Sn3Si2 in No. 44, uniaxially strained by +1% along [010] by GFN1-xTB (tight binding) => energy relative to the unstrained structure 0.474 meV per atom, axial stress under uniaxial loading (tensile positive) 0.578 GPa
Fe2CoMn2Ni in No. 99 by DFT-PBEsol (remark: doubtful) => c13 161.1 GPa, c33 324.1 GPa, c44 188.5 GPa, maximum atom-resolved spin moment 1.887 Bohr magnetons, ν_VRH 0.245, speed of sound (longitudinal, polycrystalline) 6.691 km s⁻¹